Calculated properties

At the PBEsol (partly with r2SCAN force constants) + T-matrix and Boltzmann transport level, interstitial Mg in ZnInGaO4 (R3m) (ordered model, charge +2, no free-carrier scattering, averaged over directions) (remark: the same calculation in r2SCAN missed its lab check on dopants that give free carriers; the defect's scattering is probably a little low; the real, disordered material conducts heat much less well) shows a defect concentration for a 10% reduction in lattice thermal conductivity at 300 K of 3.3e+19 cm⁻³ and a defect concentration for a 50% reduction in lattice thermal conductivity at 300 K of 8.5e+20 cm⁻³.

At the RPBE level, trigonal silica (SiO2) (P3_121) (α-quartz prototype, biaxial tensile loading, ε_xx = ε_yy, σ_zz = 0, z ⊥ (10-10)) (remark: not checked against measurements; the crystal gives way abruptly) shows a first-peak true stress of the perfect crystal in biaxial tension of 29.3 GPa and a biaxial ε_eng at σ_peak of 18.5 %.